a-InGaZnO4 (low density, 4.75 g/cc), O atom (bonded to 1 In, 1 Ga and 1 Zn at 1.85 to 2.04 Å), non-defective cell, melt-quench realization 6
functional: HSE06 on r²SCAN geometries
remark: such values missed their lab check; a learned potential made the glass
quadrupole coupling C_Q of ¹⁷O: 5.52 MHz